According to DFT (r2SCAN), an O vacancy with added 2 H near the interface of amorphous HfO2 on amorphous SiO2 (2.7 Å into the amorphous HfO2 from interface 1) (remark: one site in one model; the same calculation in HSE06 missed its lab check) has a +2/0 CTL referenced to the VBM of amorphous HfO₂ of 2.88 eV.